perovskite BaZrO3 with 1 Ba replaced by Mg in a supercell of 8 formula units, stress-free, space group Amm2, pseudocubic axes a ≤ b ≤ c / PBEsol on r2SCAN+rVV10 geometries (remark: not checked against measurements) / a-axis Born effective charge averaged over the Zr atoms: 6.07 e / average Born effective charge of Zr along the b axis: 5.89 e / average c-axis Born charge of zirconium: 5.89 e / a-axis Born effective charge averaged over the O atoms: -2.89 e / average Born effective charge of O along the b axis: -2.85 e / average c-axis Born charge of oxygen: -2.85 e